First-principles data

crystal & case & theory & remark & minimum interatomic distance between Cl of the adsorbed molecule and H of the inhibitor layer [angstrom] & vertical position of the precursor's Mo atom relative to the topmost non-hydrogen atom of the unperturbed layer, positive above [angstrom] & net Bader charge of the adsorbed molecule [e] \\
\hline
Ru(0001) (clean surface) & MoCl5 adsorbed on a full inhibitor layer of ethanol (bound by EtOH → C2H5O* + ½ H2; 5.7 per nm²), 1.57 nm² cell & r2SCAN+rVV10 & it binds more strongly between the inhibitors; the adsorbed precursor is ionized, so this holds only at about one per cell & 2.74 & 2.3 & -0.78 \\
Cu(111) (clean surface) & MoCl5 adsorbed on a full inhibitor layer of acetic acid (bound by AcOH → C2H3O2* + ½ H2; 6.7 per nm²), less one molecule per cell,, 1.48 nm² cell & r2SCAN+rVV10 & it binds more strongly between the inhibitors; the adsorbed precursor is ionized, so this holds only at about one per cell & 2.60 & 2.3 & -0.69 \\
W(110) (clean surface) & MoCl5 adsorbed on a full inhibitor layer of pyridine (bound by pyridine → C5H4N* + ½ H2; 4.7 per nm²), 1.48 nm² cell & r2SCAN+rVV10 & the adsorbed precursor is ionized, so this holds only at about one per cell & 2.54 & 2.8 & -0.89 \\